compound; symmetry; method; result
Tl2Cr2TeS6; C2/m; DFT (r2SCAN); "me* (DOS) 0.86 m_0; effective density of states in the conduction band at 300 K 2e+19 cm⁻³; E(next same-spin CB) − E(lowest CB) 0.09 eV; energy separation to the opposite-spin conduction band minimum 0.23 eV; effective hole mass 0.82 m_0; mdh* 1.0 m_0"
ScCu5Al2; P4/mmm; DFT (r2SCAN); average volume per atom 13.5 Å3/atom
CrNi5; Cmmm; DFT (r2SCAN); bulk modulus 196 GPa
HoPdSb; F-43m, no. 216; DFT (r2SCAN); heat of formation -1.26 eV atom⁻¹
FrCuZrSe3; Cmcm, no. 63; r²SCAN+rVV10; "number of electrons in occupied 3d states per Cu atom 9.7; mean energy of the filled copper 3d states measured from the valence band edge -2.47 eV; number of electrons in occupied 4d states per Zr atom 2.7; number of electrons in occupied 4p states per Se atom 4.8; mean energy of the filled selenium 4p states measured from the valence band edge -3.19 eV"
ZrNbMo; Imma; DFT (r2SCAN); "mean Bader effective charge QB of Zr 1.27 e; mean Bader effective charge QB of Nb -0.18 e; mean Bader effective charge QB of Mo -1.10 e"
La2NSeF; C2/m; DFT (r2SCAN); conduction-band effective mass 1.50 m_0
Nd2ThPN5; I4/mcm; r²SCAN shifted to the HSE06 gap; "refractive index at 589 nm (E ⊥ c) 2.86; RI at 589 nm (along c) 2.88"
IrPSe; Pca21, no. 29; DFT (r2SCAN); "elastic stiffness constant C44 98.9 GPa; elastic stiffness constant C55 103 GPa; elastic stiffness constant C66 101 GPa"
Ag12Zn3In; P4/mmm, no. 123; DFT (r2SCAN); "mean Bader basin volume V_Bader of Ag 17.6 Å3; mean Bader basin volume V_Bader of Zn 13.9 Å3; mean Bader basin volume V_Bader of In 18.1 Å3"
Cu2TiGa; Fm-3m, no. 225; DFT (r2SCAN); "shortest Cu–Ga distance 2.58 Å; shortest Cu–Ti distance 2.58 Å"
MnNi5; Amm2, no. 38; DFT (r2SCAN); magnetization M 1.20 μ_B/atom
Sc6FeRu5; Immm; DFT (r2SCAN); "intraband plasma frequency 4.31 eV; vF,rms 4.48 ×10⁵ m/s; product of electrical resistivity ρ and carrier mean free path λ 13.0 ×10⁻¹⁶ Ω m²; minimum plasma energy ħω_p 3.20 eV; ωp,max 5.56 eV; figure of merit ρλ along the optimal transport axis 8.57 ×10⁻¹⁶ Ω m²"
Mg30ZnNiO32; P4/mmm, no. 123; r²SCAN+U shifted to the HSE06 gap; "refractive index extrapolated to infinite wavelength 1.71; electronic dielectric constant 2.93; index of refraction at 589 nm 1.73; long-wavelength birefringence 0.005; birefringence at a wavelength of 589 nm 0.006; Abbe coefficient 61"
BaZn3Sn4O12; Im-3, no. 204; DFT (r2SCAN); "number of electrons in occupied 5p states per Sn atom 0.9; mean energy of the filled tin 5p states measured from the valence band edge -4.01 eV; number of electrons in occupied 2p states per O atom 5.2; mean energy of the filled oxygen 2p states measured from the valence band edge -2.28 eV"
CaCo4Sn4Ge2; I-42m, no. 121; DFT (r2SCAN); Co magnetic moment 0.12 Bohr magnetons
NaCrBr4; C2/m, no. 12; r²SCAN+U+rVV10 shifted to the HSE06 gap; "calculated offset of the absorption onset above the band gap 0.60 eV; direct absorption onset at α = 10 μm⁻¹ 3.07 eV; optical absorption coefficient for vertical transitions at a wavelength of 589 nm 0.00 per μm; photovoltaic efficiency limit of a 0.5 μm film from direct optical transitions 5.7 %"
HfZrRh2Sb2; R3m, no. 160; r²SCAN shifted to the HSE06 gap; "refractive index extrapolated to infinite wavelength 3.74; electronic dielectric constant 14.0; index of refraction at 589 nm 4.46; long-wavelength birefringence 0.000; birefringence at a wavelength of 589 nm 0.002; direct absorption onset at α = 1 μm⁻¹ 2.43 eV"
Sr4Mg3Pd2; C2/m, no. 12; DFT (r2SCAN); ρλ product along the least favorable axis 28.5 ×10⁻¹⁶ Ω m²
Zr2NbPt9; P4/mmm; DFT (r2SCAN); "abs(CQ) for Nb 18.5 MHz; highest Nb NQR frequency 3.09 MHz"
Rh8InSb2; Immm, no. 71; DFT (r2SCAN); "unscreened Drude plasma energy 2.45 eV; lowest of the three principal unscreened plasma energies 2.30 eV; lowest plasmon frequency 18.10 eV; −Re(ε)/Im(ε) at a wavelength of 633 nm 0.39; percentage of solar radiation absorbed by an opaque slab 33 %; T_lum (film thickness 10 nm) 17 %"
Cu3Ag; C2/m; DFT (r2SCAN); "Cu–Cu nearest-neighbor distance 2.51 Å; shortest Cu–Ag distance 2.62 Å"
Mg3Au2Zn2P4; P-3m1, no. 164; DFT (r2SCAN); avg. Im ε_inter for λ from 800 to 2500 nm 9.7
Y5Cu2Sn; I4/mcm, no. 140; DFT (r2SCAN); "Cu–Cu nearest-neighbor distance 2.83 Å; shortest Y–Cu distance 2.92 Å; shortest Y–Sn distance 3.29 Å"